DFT results

La4GeAsTe2 (space group R-3m) / r2SCAN meta-GGA / redness a* less yellowness b* -5.0
Ca₂GeO₄ (space group Pnma, #62), temperature: 300 / DFT (PBEsol) / lattice thermal conductivity along c at 300 K by the Boltzmann equation in PBEsol 7.12 W/(m K); vs lab value: Ca2GeO4 (cunyite, Pnma): thermal conductivity = 0.03 W/(cm K) (298 K, Cr4+-doped laser crystal)
Sc₂Ti₂O₇ (space group Fd-3m, #227) / r2SCAN+rVV10 / shear modulus 109 GPa / Young's modulus 280 GPa
CaAl2Si2-type BaCd₂As₂ / r2SCAN meta-GGA / energy of formation -0.81 eV/atom
LaRhTeO₆ (space group P-31c, #163) / AMSET without the carriers' screening of phonons (r2SCAN's bands fitted to HSE06's, with spin-orbit coupling) / mobility of electrons at 600 K by AMSET 1 cm²/(V s) / peak power factor with electrons at 600 K by AMSET 2.5 μW/(cm K²) / Seebeck coefficient with 10¹⁹ electrons per cm³ at 600 K by AMSET -560 μV/K / peak figure of merit with electrons at 600 K for an assumed lattice 0.15 / mobility of electrons at 600 K by AMSET along the second-best axis 1 cm²/(V s) / rate at which polar phonons scatter electrons in the pure crystal at 600 K 534.2 per ps
YZr₄N₄ (space group I4/m, #87) / r2SCAN, for the best-conducting or the mean polarisation (remark: above a zero of ε1 at 3.19 eV that is too damped to count) / energy of the lowest plasmon for the best-conducting or the mean polarisation 14.48 eV
HfRu₆P₄ (space group P-6m2, #187) / G0W0 from r2SCAN / lifetime of electrons at 2 eV by G0W0 9.0 fs / inelastic mean free path of electrons at 2 eV by G0W0 1.6 nm / inelastic mean free path of electrons at 5 eV by G0W0 0.7 nm / lifetime of holes at 2 eV by G0W0 5.5 fs / inelastic mean free path of holes at 2 eV by G0W0 0.9 nm
LiSi₂N₃ (space group Cmc2₁, #36), temperature: 300, mass of: Li, mass: 23.0 / Boltzmann equation in r2SCAN, with Li's mass set to 23 / share of the lattice thermal conductivity that is tunnelling between modes at 300 K by the Boltzmann equation in r2SCAN, with one element's mass changed 1.44 % / share of the heat-carrying phonons' scattering that is by four-phonon collisions at 300 K by the Boltzmann equation in r2SCAN, with one element's mass changed 6.8 % / free path beyond which half of the heat is carried at 300 K by the Boltzmann equation in r2SCAN, with one element's mass changed 187.5 nm / lattice thermal conductivity along a at 300 K by the Boltzmann equation in r2SCAN, with one element's mass changed 26.09 W/(m K) / lattice thermal conductivity along b at 300 K by the Boltzmann equation in r2SCAN, with one element's mass changed 31.98 W/(m K) / lattice thermal conductivity along c at 300 K by the Boltzmann equation in r2SCAN, with one element's mass changed 33.30 W/(m K)